{"formula": "monoclinic ZrO2", "sg": "P2_1/c, no. 14", "case": "Ni_Zr, charge -1, spin 1/2, about C1 symmetry, nucleus: O with 3 Zr at 2.10 to 2.21 Å and 1 Ni at 2.17 Å, 2.17 Å from the atom with the most spin", "xc": "r2SCAN on HSE06 geometries", "e²qQ/h for ¹⁷O [MHz]": -1.85, "Voronoi spin population of the atom [electrons]": 0.068}
{"formula": "baddeleyite-type HfO2", "case": "(Ti_Hf–S_O) defect complex, charge -1, spin 1/2, on the O site with 3 Hf at a mean 2.08 Å, about C1 symmetry, nucleus: O with 1 Ti at 2.02 Å and 3 Hf at 2.10 to 2.20 Å, 2.02 Å from the atom with the most spin", "xc": "DD-PBE0 on HSE06 geometries", "remark": "the sign means little, as η is near 1", "e²qQ/h for ¹⁷O [MHz]": 0.68}
{"formula": "sapphire (Al2O3)", "case": "Cr_Al, charge +2, spin 1/2, about C1 symmetry, nucleus: O with 1 Cr at 1.82 Å and 3 Al at 1.92 to 2.07 Å, 1.82 Å from the atom with the most spin", "xc": "HSE", "remark": "the sign means little, as η is near 1", "e²qQ/h for ¹⁷O [MHz]": 3.99, "electric field gradient asymmetry parameter": 0.93}
{"formula": "HfZrO4", "sg": "Pc, no. 7", "case": "(Ti_Hf–F_O) defect complex, polar orthorhombic phase, Hf and Zr in alternate (001) planes, charge -1, spin 1, on the O site with 2 Hf and 1 Zr at a mean 2.11 Å, about C1 symmetry, nucleus: O with 1 Hf at 2.10 Å, 2 Zr at 2.13 to 2.18 Å and 1 Ti at 2.20 Å, 2.2 Å from the atom with the most spin", "xc": "r2SCAN on HSE06 geometries", "remark": "the sign means little, as η is near 1", "e²qQ/h for ¹⁷O [MHz]": 0.76}
{"formula": "beta-Ga2O3", "case": "(N_O–Ca_Ga) defect complex, charge +3, spin 1/2, on the O site with 3 Ga at a mean 1.91 Å and the Ga site with 6 O at a mean 2.00 Å, about C1 symmetry, nucleus: O with 1 N at 1.36 Å and 2 Ga at 2.02 to 2.15 Å, 1.36 Å from the atom with the most spin", "xc": "DD-PBE0 on HSE06 geometries", "remark": "the sign means little, as η is near 1", "e²qQ/h for ¹⁷O [MHz]": -12.2}
{"formula": "HfSiO4", "sg": "I4_1/amd, no. 141", "case": "La_Hf, charge 0, spin 1/2, about C1 symmetry, nucleus: O with 1 Si at 1.66 Å and 2 Hf at 2.18 to 2.29 Å, 2.25 Å from the atom with the most spin", "xc": "r2SCAN on HSE06 geometries", "remark": "the defect's images may have set the spin's place", "e²qQ/h for ¹⁷O [MHz]": 3.75, "Voronoi spin population of the atom [electrons]": 0.321}
{"formula": "rutile (TiO2)", "case": "(V_O–Ga_Ti) defect complex, charge 0, spin 1/2, about C1 symmetry, nucleus: O with 3 Ti at 1.86 to 2.01 Å, 2.01 Å from the atom with the most spin", "xc": "PBEsol on HSE06 geometries", "remark": "the defect's images may have set the spin's place; the sign means little, as η is near 1", "e²qQ/h for ¹⁷O [MHz]": -1.07}